Calculations on an O atom (bonded to 1 Ga and 3 Zn at 1.82 to 2.35 Å) in amorphous phase of InGaZnO4 (270 K/ps quench) (defect-free, quenched sample 5) with HSE06 on r²SCAN geometries (remark: such values missed their lab check; a learned potential made the glass) yield a quadrupole coupling C_Q of ¹⁷O of 3.45 MHz.